Simulation summary

| crystal | system | theory | remark | result |
|---|---|---|---|---|
| RuAl(110) with 9.0 fluorine atoms per square nanometre on the terrace | etch step *AlF + *F → AlF2(g) (the Al is an adatom, and takes F from the terrace), 1.00 nm² supercell | r2SCAN+rVV10 | r2SCAN+rVV10's magnetism here may be an artefact | aluminum-fluorine distance in the transition-state geometry, for the bond that forms 2.46 Å; Al–F distance at the saddle point, shorter of two bonds broken by the reaction 1.77 Å; Al-F distance at the transition state, a bond that the reaction breaks, longer of two 2.91 Å; ruthenium-fluorine distance in the transition-state geometry, for the bond that breaks 2.55 Å; ν_imag of the transition state (lower bound) 181 cm-1 |
| bare α-Al2O3(0001) | etch step *Al + *OH + HF(g) → *Al-F + H2O(g) (HF turning OH into H2O; once the site has reacted with 1 HF), 1.37 nm² cell | r2SCAN+rVV10 | the saddle covers only a later part of the step | aluminum-fluorine distance in the transition-state geometry, for the bond that forms 1.84 Å; oxygen-hydrogen distance in the transition-state geometry, for the bond that forms 1.34 Å; fluorine-hydrogen distance in the transition-state geometry, for the bond that breaks 1.09 Å; O–Al separation at the saddle point (shortest of 3 bonds broken in the reaction) 1.90 Å; length of the longest of 3 scissile O-Al bonds in the transition-state geometry 3.07 Å; ν_imag of the transition state (lower bound) 505 cm-1 |
| NiAl(110) with 9.7 fluorine atoms per square nanometre on the terrace | etch step *AlF2 + *F → AlF3(g) (the Al is an adatom, and takes F from the terrace), 0.92 nm² supercell | r2SCAN+rVV10 | other bonds change too | aluminum-fluorine distance in the transition-state geometry, for the bond that forms 2.84 Å; aluminum-fluorine distance in the transition-state geometry, for the bond that breaks 1.71 Å; nickel-fluorine distance in the transition-state geometry, for the bond that breaks 2.71 Å; ν_imag of the transition state (lower bound) 71 cm-1 |
| AlN(10-10), with one OH on each top Al and one H on each top N | etch step *Al + *OH + HF(g) → *Al-F + H2O(g) (HF turning OH into H2O), 0.93 nm² cell | r2SCAN+rVV10 | the surface is metastable, as it has a lower form | Al-F distance at the transition state (a bond that the reaction forms) 2.52 Å; O-H distance at the transition state (a bond that the reaction forms) 1.08 Å; fluorine–hydrogen separation in the transition state for the bond that breaks 1.31 Å; oxygen–aluminum separation in the transition state for the bond that breaks 1.84 Å; transition-state imaginary frequency ν‡ (lower limit) 240 cm-1 |